Simulation summary

Formula; Symmetry; Case; Theory; Remark; Density of states within about 0.2 eV of the Fermi level [states/eV per atom]
Sn₂In₅(001) surface; C2/m, No. 12; 7.4-Å-thick slab; DFT-r2SCAN; doubtful; 0.500
LiO3; Imm2; (010) surface, 5.0 Å film; DFT-PBEsol; -; 0.191